DFT results

CuLuSi in P6̄m2 by r²SCAN → phonon-limited resistivity at 300 K along the best direction in r2SCAN 24.56 μΩ cm, ratio of the highest to the lowest resistivity by direction in r2SCAN 1.34, phonon-limited resistivity at 77 K by Ziman's formula in r2SCAN 5.53 μΩ cm, rise of the phonon-limited resistivity with temperature at 300 K in r2SCAN 0.36 % per K, Drude lifetime of the electrons at 300 K in r2SCAN 5.5 fs, plasma energy in r2SCAN 5.51 eV
As₄BrKO₆ in P6/mmm by r2SCAN, of the electrons alone, at long wavelengths → birefringence 0.332, refractive index 1.937